According to HSE06 hybrid DFT, Pb6S5Se (No. 12) (uniaxial strain ε = -1.6% along [100]) has a V/N of 26.9 Å³ per atom.

At the HSE06 hybrid DFT level, yttrium scandium aluminum oxide (Y5ScAl2O2) (No. 38) shows an enthalpy of formation of -1.42 eV per atom.

At the Stillinger-Weber (force field) level, Cd2Zn3S2Se3 (Imm2) shows a K0 of 67 GPa.

At the HSE06 hybrid DFT level, Ba2GeS3 (No. 15) shows a calculated Eg of 2.88 eV.

At the HISS level, Heusler UNi2In (biaxial ε∥ = +2.4%, (001) plane) shows a mean density of states in a window of roughly ±0.2 eV centred on EF of 0.701 states/eV per atom, an average Fermi velocity of 3.692 10⁵ m/s, a total energy per atom referenced to zero strain of 12.91 meV per atom and an avg. in-plane stress (+ = tension) of 4.975 GPa.

At the MACE-MPA-0 (machine-learned potential) level, the Ta-Ru-Pt compound Ta2RuPt (No. 65) (uniaxial strain ε = -0.8% along [001]) (remark: doubtful) shows a total energy per atom referenced to zero strain of 0.459 meV per atom and a uniaxial stress (+ tensile, − compressive) of -1.125 GPa.

According to HSE06 hybrid DFT, thallium nickel aluminum fluoride (TlNiAlF6) (No. 149) (biaxial ε∥ = +1.2%, (0001) plane) has an average electron effective mass of 4.43 m₀.

According to HSE06 hybrid DFT, ordered SrS0.2Se0.8 (No. 71) (lattice fixed to that of Ba5SSe4) has an average nearest-neighbor distance of 3.268 Å and a mean distance between the strontium site and the 6 closest atoms of 3.293 Å.